Calculated properties

Formula & System & Theory & Remark & net Bader charge of the aluminum atom in the ground state [e] & Final-state Bader charge of Al, including the core-hole charge [e] \\
\hline
hydroxylated α-Al2O3(1-102), with 4.1 terminal OH and 4.1 bridging OH per nm² & surface Al atom (bonded to 5 O, and to S of the adsorbate; 1.5 Å below the adsorbate-free surface's top heavy atom) beside reacted EtSH (split into C2H5S (on Al) and H (on O)), coverage 0.82 per nm² & r2SCAN on r2SCAN+rVV10 geometries & other products may be lower & 2.48 & 2.77 \\
clean Al(111) surface & surface Al atom (bonded to 2 Al, and to 3 F and Cl of the adsorbate; 1.9 Å above the adsorbate-free surface's top heavy atom) beside reacted ClF3 (split into Cl (on Al) and 3 × F (on Al)), coverage 0.91 per nm² & r2SCAN on r2SCAN+rVV10 geometries & other products may be lower & 2.17 & 1.71 \\